Computed values

compound  space group  case  functional  result
TiNbRu2  P4/mmm  (110) surface, 8.6 Å film  r²SCAN  work function 4.53 eV
Mg2HgZn2Te5  R3m  (11-20) face, 6.8 Å thick film  GGA-PBE  mean nearest-neighbour distance 2.702 Å; z_max − z_min of the slab's atomic positions 5.194 Å; shortest nearest-neighbor distance 2.608 Å